Computed values

[LAK ΔSCF on r²SCAN geometries] amorphous InGaZnO4 of low density (5.24 g/cm³), Zn atom (neighbours O at 1.93, 1.95 and 1.99 Å; H at 1.72 Å; nearest metal Zn at 2.85 Å; 1.72 Å from the defect) at an O vacancy holding one H (charge -1; as H on metal; the missing O was bonded to 2 In and 2 Zn; nearest metals Zn at 2.1 Å, In at 2.2 Å, In at 2.3 Å, Zn at 2.3 Å and Ga at 3.4 Å) (remark: not checked against measurements; a learned potential made the glass; it may ionize in a larger cell; metals trap two of the electrons, and in HSE06 such forms are almost never as stable as charge +1; without the cell's charged background, about 0.2 eV higher per unit of positive charge): core-level Zn 2p binding-energy shift (relative to its element's mean in the defect-free film) = -0.13 eV
[HSE06 ΔSCF on r²SCAN geometries] a-In–Ga–Zn–O with cation ratio In:Ga:Zn = 4:2:3, Zn atom (neighbours O at 1.93, 2.03, 2.31 and 2.31 Å; H at 1.61 Å; nearest metal In at 3.16 Å; 1.61 Å from the defect) at an O vacancy holding one H (charge -1; as H on metal; the missing O was bonded to 3 In and 1 Zn; nearest metals In at 1.9 Å, In at 2.2 Å, In at 2.2 Å, In at 2.4 Å and Zn at 2.9 Å) (remark: not checked against measurements; a learned potential made the glass; it may ionize in a larger cell; metals trap two of the electrons, and in HSE06 such forms are almost never as stable as charge +1; without the cell's charged background, about 0.2 eV higher per unit of positive charge): core-level Zn 2p binding-energy shift (relative to its element's mean in the defect-free film) = -0.39 eV
[r²SCAN ΔSCF] amorphous In-Ga-Zn oxide (In:Ga:Zn = 2:1:1), nearest metal to an H on metal at interstitial H (charge -1) (remark: not checked against measurements; a learned potential made the glass; without the cell's charged background, about 0.2 eV higher per unit of positive charge; some sites include a lasting rearrangement of the glass; most sites probably have a lower form): core-level Zn 2p binding-energy shift (relative to its element's mean in the defect-free film, highest of 10 sites where that is Zn) = 0.26 eV
[r²SCAN ΔSCF] amorphous InZnO_x (In/Zn = 1/1), Zn atom (neighbours O at 1.98, 1.98, 2.00 and 2.04 Å; nearest metal Zn at 2.85 Å), defect-free, quenched sample 3 (remark: not checked against measurements; a learned potential made the glass): core-level Zn 2p binding-energy shift (relative to its element's mean in the defect-free film) = -0.03 eV
[r²SCAN ΔSCF] amorphous InZnO_x (In/Zn = 1/3), Zn atom (neighbours O at 1.97, 1.98 and 2.01 Å; H at 1.67 Å; nearest metal Zn at 2.69 Å; 1.67 Å from the defect) at interstitial H (charge -1; as H on metal; nearest metals Zn at 1.7 Å, Zn at 1.7 Å, Zn at 2.6 Å, Zn at 2.6 Å and Zn at 2.7 Å) (remark: not checked against measurements; a learned potential made the glass; usually not the lowest form at this charge; without the cell's charged background, about 0.2 eV higher per unit of positive charge): core-level Zn 2p binding-energy shift (relative to its element's mean in the defect-free film) = 0.11 eV
[HSE06 ΔSCF on r²SCAN geometries] zinc oxide, Cu–Si complex (Cu_Zn–Si_Zn), charge +1, atom: Zn with 4 O at 1.98 to 2.00 Å and 1 Cu at 2.70 Å, 2.7 Å from the defect (remark: such values missed their lab check, which had only other elements): core-level Zn 2p binding-energy shift (relative to the perfect crystal) = 0.18 eV
[r²SCAN ΔSCF] a-In–Ga–Zn–O with cation ratio In:Ga:Zn = 2:1:2, random atom, defect-free (remark: not checked against measurements; a learned potential made the glass): core-level Zn 2p binding-energy shift (relative to its element's mean in the defect-free film, lowest of 8 sites) = -0.23 eV, core-level Zn 2p binding-energy shift (relative to its element's mean in the defect-free film, highest of 8 sites) = 0.40 eV, scatter (1σ) of the core-level Zn 2p binding-energy shift (over 8 sites) = 0.21 eV, core-level Zn 2p binding-energy shift (relative to its element's mean in the defect-free film, mean over the 5 sites where it's bonded to 4 O) = 0.02 eV, core-level Zn 2p binding-energy shift (relative to its element's mean in the defect-free film, mean over the 3 sites where it's bonded to 5 O) = 0.03 eV
[HSE06 ΔSCF on r²SCAN geometries] a-In–Ga–Zn–O with cation ratio In:Ga:Zn = 2:3:1, Zn atom (neighbours O at 1.94, 1.94 and 1.98 Å; H at 1.62 Å; nearest metal Zn at 2.88 Å; 1.62 Å from the defect) at interstitial H (charge -1; as H on metal; nearest metals Zn at 1.6 Å, Ga at 1.9 Å, Zn at 2.3 Å, Ga at 2.8 Å and Ga at 3.0 Å) (remark: not checked against measurements; a learned potential made the glass; usually not the lowest form at this charge; without the cell's charged background, about 0.2 eV higher per unit of positive charge): core-level Zn 2p binding-energy shift (relative to its element's mean in the defect-free film) = -0.11 eV
[LAK ΔSCF on r²SCAN geometries] a-In–Ga–Zn–O with cation ratio In:Ga:Zn = 1:1:2, Zn atom (neighbours O at 1.95, 1.98 and 2.07 Å; H at 1.58 Å; nearest metal Zn at 2.81 Å; 1.58 Å from the defect) at an O vacancy holding one H (charge -1; as H on metal; the missing O was bonded to 1 In and 2 Zn; nearest metals Zn at 1.6 Å, Zn at 1.9 Å, In at 2.0 Å, Zn at 3.0 Å and Zn at 3.1 Å) (remark: not checked against measurements; a learned potential made the glass; it may ionize in a larger cell; metals trap two of the electrons, and in HSE06 such forms are almost never as stable as charge +1; without the cell's charged background, about 0.2 eV higher per unit of positive charge): core-level Zn 2p binding-energy shift (relative to its element's mean in the defect-free film) = -0.08 eV
[LAK ΔSCF on r²SCAN geometries] amorphous GaZnO_x (Ga/Zn = 1/1), Zn atom (neighbours O at 1.88, 1.89 and 1.96 Å; nearest metal Ga at 2.89 Å; 3.06 Å from the defect) at an O vacancy (charge +2; the missing O was bonded to 2 Ga and 2 Zn; nearest metals Ga at 2.5 Å, Zn at 2.6 Å, Zn at 3.0 Å, Ga at 3.1 Å and Zn at 3.1 Å) (remark: not checked against measurements; a learned potential made the glass; without the cell's charged background, about 0.2 eV higher per unit of positive charge): core-level Zn 2p binding-energy shift (relative to its element's mean in the defect-free film) = 1.19 eV
[LAK ΔSCF on r²SCAN geometries] amorphous In-Ga-Zn oxide (In:Ga:Zn = 4:1:1), Zn atom (neighbours O at 1.93, 1.95, 2.18 and 2.19 Å; H at 1.90 Å; nearest metal In at 2.76 Å; 1.9 Å from the defect) at an O vacancy holding two H (charge +2; as one H on metal and a hydroxyl; the missing O was bonded to 3 In and 1 Zn; nearest metals Zn at 1.9 Å, In at 2.1 Å, In at 2.2 Å, In at 2.4 Å and In at 3.6 Å) (remark: not checked against measurements; a learned potential made the glass; without the cell's charged background, about 0.2 eV higher per unit of positive charge): core-level Zn 2p binding-energy shift (relative to its element's mean in the defect-free film) = 0.64 eV
[HSE06 ΔSCF on r²SCAN geometries] a-In–Ga–Zn–O with cation ratio In:Ga:Zn = 5:1:6, Zn atom (neighbours O at 1.98, 2.07, 2.08 and 2.15 Å; H at 1.75 Å; nearest metal In at 2.97 Å; 1.75 Å from the defect) at an O vacancy holding two H (charge 0; as two H on metals; the missing O was bonded to 2 In and 1 Ga; nearest metals Ga at 1.8 Å, In at 2.1 Å, Zn at 3.0 Å, In at 3.2 Å and Zn at 3.4 Å) (remark: not checked against measurements; a learned potential made the glass; includes a lasting rearrangement of the glass): core-level Zn 2p binding-energy shift (relative to its element's mean in the defect-free film) = -0.06 eV
[r²SCAN ΔSCF] amorphous InZnO_x (In/Zn = 1/5), Zn atom (with a share of the trapped electrons; neighbours O at 1.91, 1.97 and 2.32 Å; nearest metal Zn at 2.48 Å; 4.25 Å from the defect) at interstitial H (charge -1; as a hydroxyl; nearest metals Zn at 2.4 Å, Zn at 2.5 Å, In at 2.6 Å, Zn at 2.7 Å and In at 2.9 Å) (remark: not checked against measurements; a learned potential made the glass; it may ionize in a larger cell; metals trap two of the electrons, and in HSE06 such forms are almost never as stable as charge +1; without the cell's charged background, about 0.2 eV higher per unit of positive charge): core-level Zn 2p binding-energy shift (relative to its element's mean in the defect-free film) = -0.17 eV
[HSE06 ΔSCF on r²SCAN geometries] a-In–Ga–Zn–O with cation ratio In:Ga:Zn = 5:1:3, Zn atom (neighbours O at 1.91, 1.98, 1.98 and 1.99 Å; nearest metal In at 2.86 Å), defect-free, quenched sample 1 (remark: not checked against measurements; a learned potential made the glass): core-level Zn 2p binding-energy shift (relative to its element's mean in the defect-free film) = -0.42 eV